compound	symmetry	theory	result
tetragonal Cs2K2OBr2	I4/mmm, tetragonal	r2SCAN+rVV10	net magnetic moment μ 0.0 μB/atom
gudmundite (FeSbS)	-	hybrid DFT (HSE06)	calculated Eg^dir 1.69 eV